DFT results

## EuAl₂Si₂ (P3̄m1)
r²SCAN+rVV10 results
remark: doubtful
DOS within ~0.2 eV of EF: 0.537 states/eV per atom
spin polarization near EF: 76.21 %

## Heusler AuCuZn2 (Fm-3m), +2% uniaxial strain along [111]
DFT (PBE) results
DOS within ~0.2 eV of EF: 0.247 states/eV per atom
⟨vF⟩: 13.50 10⁵ m/s

## B2 CaCd
DFT (PBEsol) results
DOS within ~0.2 eV of EF: 0.640 states/eV per atom
⟨vF⟩: 7.037 10⁵ m/s
temperature of fusion (T_fus): 1013 K

## Pd2Co3 (R-3m)
DFT (PBE) results
DOS within ~0.2 eV of EF: 1.037 states/eV per atom
spin polarization near EF: -70.82 %
largest single-site spin moment (m_max): 1.937 μ_B